According to HSE06 ΔSCF on r2SCAN geometries, the hydrogen–magnesium complex (H_i–Mg_Ga) in gallium monophosphide (GaP) (charge 0, atom: P with 3 Ga at 2.32 to 2.34 Å and 1 Mg at 2.39 Å, 2.4 Å from the defect) (remark: such values missed their lab check, which had only other elements; one k-point can split like atoms by about 0.3 eV) has a core-level P 2p binding-energy shift (relative to the perfect crystal) of -0.48 eV.